MgZnGa (P-6m2) by r²SCAN+D3(BJ) → ΔE$_{f}$ -0.12 eV atom⁻¹
VSb$_{3}$Se$_{8}$ (R$\bar{3}$m), atomically thin sheet, 1 layer by HSE06+D3(BJ) (remark: doubtful: it includes the strain energy of another functional's geometry) → ΔE$_{f}$ -0.23 eV atom⁻¹
barium gallate (P6$_{3}$22) by SevenNet-0+D3(BJ) (machine-learned potential) → ΔE$_{f}$ -2.29 eV atom⁻¹
Ca$_{4}$PdIn (C2/c) by PET-MAD-S 1.6 (machine-learned potential) → ΔE$_{f}$ -0.49 eV atom⁻¹
Ti$_{6}$Sn$_{2}$Pt (P$\bar{6}$2m) by LAK (remark: doubtful: it includes the strain energy of another functional's geometry) → ΔE$_{f}$ -0.41 eV atom⁻¹
HfZrTiTe$_{4}$Se$_{2}$ (Cm) by rev-vdW-DF2 → ΔE$_{f}$ -0.96 eV atom⁻¹
Cu$_{2}$VS$_{4}$ (P$\bar{4}$2m) by r²SCAN+D3(BJ) → ΔE$_{f}$ -0.64 eV atom⁻¹
CoPt$_{2}$Ni$_{3}$ (Cm) by DFT (r2SCAN) → ΔE$_{f}$ -0.07 eV atom⁻¹